DFT results

Crystal, System, Theory, Remark, Te 3d XPS chemical shift vs. Te on the Si site (q = +2) [eV]
diamond cubic elemental silicon, "complex formed by tellurium at a substitutional site and the oxygen interstitial, charge 0, atom: Te with 4 Si at 2.60 to 2.69 Å and 1 O at 3.05 Å, part of the defect", HSE06 ΔSCF on r2SCAN geometries, "such values missed their lab check, which had only other elements; one k-point can split like atoms by about 0.3 eV; less sure, as charge may have moved towards the hole", -1.39